Calculated properties

At the r2SCAN level, tetragonal Ce$_{2}$CuO$_{4}$ (space group I4/mmm, No. 139) shows a net magnetic moment μ of 0.20 μ_B/atom.
At the r2SCAN level, the (11$\bar{2}$0) facet of rhombohedral Cd$_{4}$HgSe$_{5}$ (space group R3m, No. 160) (6.5 Å thick film) shows a calculated bandgap energy of 1.60 eV.
According to r2SCAN+rVV10, orthorhombic MgTi$_{4}$N$_{5}$ (space group Immm, No. 71) has a ΔE$_{f}$ of -1.88 eV/atom.
According to r2SCAN, the (1 1 0) facet of tetragonal Ba$_{2}$Zn (space group I4/mmm, No. 139) (8.6 Å thick film) has a DOS near E$_{F}$ (about ±0.2 eV) of 1.036 states/eV per atom.
According to rVV10, a neutral Se vacancy (VSe) (site 1 of 6) in trigonal TaPt$_{3}$Se$_{6}$Te$_{2}$ (space group P3m1, No. 156) (supercell of 36 atoms) has a DOS near E$_{F}$ (about ±0.4 eV) of 0.412 states/eV per atom.
According to r2SCAN, hexagonal Sc$_{6}$CuSe$_{2}$ (space group P$\bar{6}$2m, No. 189) has a calculated bandgap energy of 0.00 eV.
According to r2SCAN+D3(BJ)-ATM, the (1 0 0) facet of tetragonal AlB$_{2}$N$_{2}$P (space group I$\bar{4}$m2, No. 119) (8.9 Å thick film) has a valence band maximum below the vacuum level of 4.48 eV.
At the r2SCAN level, Li2CaAg2As2 (space group R-3m) shows a DOS near E$_{F}$ (about ±0.4 eV) of 0.082 states/eV per atom.
At the r2SCAN level, a neutral B antisite on the Rh site (BRh) in cubic Ti$_{2}$Rh$_{6}$B (space group Fm$\bar{3}$m, No. 225) (36-atom cell, μ$_{i}$ = μ$_{i}$(pure element)) (remark: doubtful) shows an energy of formation of 1.08 eV.
According to PET-OMat-S+D3(BJ) (machine-learned potential), a neutral Zn antisite on the Cd site (ZnCd) (next to 4 S) in rhombohedral Cd$_{2}$Zn$_{5}$S$_{6}$Se (space group R3m, No. 160) (42-atom cell, μ$_{i}$ = μ$_{i}$(pure element)) has an energy of formation of -0.53 eV.
According to r2SCAN+rVV10, CsCl-type NiMn has a DOS near E$_{F}$ (about ±0.4 eV) of 0.491 states/eV per atom, a spin polarization around the Fermi energy of -36.90 % and a highest spin magnetic moment among all atomic sites of 3.853 μ_B.
According to PBEsol, the (0 0 1) facet of monoclinic Fe$_{4}$B$_{3}$ (space group C2/c, No. 15) (3.7 Å thick film) has a net magnetic moment μ of 0.97 μ_B/atom.